DFT results

Lu2Si2O7 (Fd-3m, No. 227) (+1% strain applied along the [110] axis) was studied in MACE-MPA-0 (machine-learned potential), where its elastic strain energy equals 0.855 meV/atom and its σ_uniaxial (tensile > 0) equals 2.745 GPa.
zinc blende AlAs (F-43m, No. 216) (ε_biax = -3% in the (001) plane, all other strains zero) was studied in PBE, where its elastic strain energy equals 21.85 meV/atom and its direction-averaged in-plane stress σip (positive for tension) equals -5.224 GPa.
ordered Ge0.375Si0.625 (P3m1, No. 156) (shear strain of +3.6% between the [1-100] and [11-20] directions) was studied in Tersoff (force field), where its elastic strain energy equals 4.639 meV/atom and its shear stress equals 1.961 GPa.
cubic GaAs (-0.8% strain applied along the [110] axis) was studied in LDA, where its elastic strain energy equals 0.544 meV/atom and its σ_uniaxial (tensile > 0) equals -0.977 GPa.
AlGaIn6N8 (Pm, No. 6) ((001) in-plane biaxial strain of -0.5%) was studied in PBE, where its elastic strain energy equals 0.655 meV/atom and its direction-averaged in-plane stress σip (positive for tension) equals -1.288 GPa.
Within optB88-vdW, SrBaP4O12 (P2/m, No. 10) (shear strain of +0.75% between the [100] and [010] directions) is found to have an elastic strain energy of 0.239 meV/atom and a shear stress of 0.874 GPa.
SnZnCu2S4 (I-4, No. 82) ((001) in-plane biaxial strain of +2%) was studied in PBEsol, where its elastic strain energy equals 3.800 meV/atom and its direction-averaged in-plane stress σip (positive for tension) equals 1.619 GPa.
Within EDIP (force field), 21R-SiC (R3m) (-2% biaxial strain in the (0001) plane) is found to have an elastic strain energy of 13.64 meV/atom and a direction-averaged in-plane stress σip (positive for tension) of -10.79 GPa.
Hg2CdS3 (Cm, No. 8) ((100) in-plane biaxial strain of -3%) was studied in Stillinger-Weber (force field), where its elastic strain energy equals 18.06 meV/atom and its direction-averaged in-plane stress σip (positive for tension) equals -3.971 GPa.
Within GFN1-xTB (tight binding), Al2Ga3InAs6 (P3m1, No. 156) ((11-20) in-plane biaxial strain of -1%) is found to have an elastic strain energy of 0.663 meV/atom and a direction-averaged in-plane stress σip (positive for tension) of -0.486 GPa.
Within EAM (force field), Ni7Co2Fe3 (Pmm2, No. 25) ((001) in-plane biaxial strain of +1.2%) is found to have an elastic strain energy of 1.251 meV/atom and a direction-averaged in-plane stress σip (positive for tension) of 1.437 GPa.
Within PBEsol, GaAgSeTe (Cc, No. 9) ((001) in-plane biaxial strain of -2.4%) is found to have an elastic strain energy of 5.561 meV/atom and a direction-averaged in-plane stress σip (positive for tension) of -1.367 GPa.
Within PET-OMat-S (machine-learned potential), Mo2WSi6 (C222, No. 21) ((010) in-plane biaxial strain of +0.5%) is found to have an elastic strain energy of 0.908 meV/atom and a direction-averaged in-plane stress σip (positive for tension) of 2.174 GPa.
Within rigid-ion Morse (force field), TiSiO4 (Cmmm, No. 65) (-0.75% strain applied along the [100] axis) is found to have an elastic strain energy of 0.554 meV/atom and a σ_uniaxial (tensile > 0) of -2.551 GPa.
wurtzite InN (P6_3mc, No. 186) (ε_biax = +1.5% in the (0001) plane, all other strains zero) was studied in PBE, where its elastic strain energy equals 6.357 meV/atom and its direction-averaged in-plane stress σip (positive for tension) equals 4.095 GPa.
Within PET-OMat-S (machine-learned potential), TiMoN2 (P-6) (+3% biaxial strain in the (0001) plane) is found to have an elastic strain energy of 31.48 meV/atom and a direction-averaged in-plane stress σip (positive for tension) of 15.23 GPa.
Within PET-OMAD-S (machine-learned potential), AlInZn3O6 (R3m, No. 160) ((0001) in-plane biaxial strain of -2%) is found to have an elastic strain energy of 7.888 meV/atom and a direction-averaged in-plane stress σip (positive for tension) of -5.655 GPa.
Within CHGNet 0.3.0 (machine-learned potential), Cr3Mo3Si2 (R32, No. 155) (+3% [0001] uniaxial strain, lateral dimensions fixed) is found to have an elastic strain energy of 10.46 meV/atom and a σ_uniaxial (tensile > 0) of 7.951 GPa.
Within MACE-MPA-0 (machine-learned potential), AlGaNP (Cm, No. 8) (ε_biax = +1.6% in the (001) plane, all other strains zero) is found to have an elastic strain energy of 5.499 meV/atom and a direction-averaged in-plane stress σip (positive for tension) of 3.470 GPa.
Sn2GeSi4 (R3m) (+1% biaxial strain in the (0001) plane, other dimensions held) was studied in SevenNet-0 (machine-learned potential), where its elastic strain energy equals 1.920 meV/atom and its direction-averaged in-plane stress σip (positive for tension) equals 1.230 GPa.
CdLiPO4 (I-4, No. 82) ((110) in-plane biaxial strain of -0.8%) was studied in MACE-MPA-0 (machine-learned potential), where its elastic strain energy equals 0.441 meV/atom and its direction-averaged in-plane stress σip (positive for tension) equals -0.643 GPa.
Within EAM (force field), σ-AlTa2 (-1% strain applied along the [110] axis) is found to have an elastic strain energy of 0.712 meV/atom and a σ_uniaxial (tensile > 0) of -1.264 GPa.
Within SevenNet-0 (machine-learned potential), CuCo5 (P-6m2, No. 187) (ε_biax = +3% in the (0001) plane, all other strains zero) is found to have an elastic strain energy of 30.21 meV/atom and a direction-averaged in-plane stress σip (positive for tension) of 13.65 GPa.
Within MEAM (force field), CuZr (Cmcm) (+2% uniaxial strain along [001]) (remark: doubtful: it relaxed to a cell whose proportions differ from the given one's by over 8%) is found to have an elastic strain energy of 1.701 meV/atom and a σ_uniaxial (tensile > 0) of 1.584 GPa.
spinel In2CdO4 ((001) in-plane biaxial strain of +1.5%) was studied in PET-MAD-S 1.6 (machine-learned potential), where its elastic strain energy equals 2.324 meV/atom and its direction-averaged in-plane stress σip (positive for tension) equals 1.802 GPa.
ordered SnS0.125Te0.875 (Pmmm, No. 47) ((100) in-plane biaxial strain of -1%) was studied in PBEsol, where its elastic strain energy equals 2.025 meV/atom and its direction-averaged in-plane stress σip (positive for tension) equals -0.994 GPa.
Sr3HfTi2O9 (P4/mmm) (-2.4% uniaxial strain along [001]) was studied in r2SCAN, where its elastic strain energy equals 8.182 meV/atom and its σ_uniaxial (tensile > 0) equals -8.753 GPa.
C15 HfZn2 (Fd-3m) (+4.5% shear strain between [001] and [110]) was studied in SevenNet-0 (machine-learned potential), where its elastic strain energy equals 3.061 meV/atom and its shear stress equals 1.336 GPa.
ordered Ga0.2Al0.8P (I-4m2, No. 119) ((001) in-plane biaxial strain of +1%) was studied in GFN1-xTB (tight binding), where its elastic strain energy equals 1.296 meV/atom and its direction-averaged in-plane stress σip (positive for tension) equals 0.960 GPa.
Within PET-OMat-S (machine-learned potential), Ge5C3 (P-43m, No. 215) (+2% strain applied along the [001] axis) is found to have an elastic strain energy of 3.368 meV/atom and a σ_uniaxial (tensile > 0) of 3.648 GPa.
Within LDA, MoSSe (P-6m2, No. 187) (+1% strain applied along the [0001] axis) is found to have an elastic strain energy of 0.211 meV/atom and a σ_uniaxial (tensile > 0) of 0.473 GPa.
Within PBEsol, Sn2ZnNi (P-3m1, No. 164) ((0001) in-plane biaxial strain of -3%) (remark: doubtful) is found to have an elastic strain energy of 19.81 meV/atom.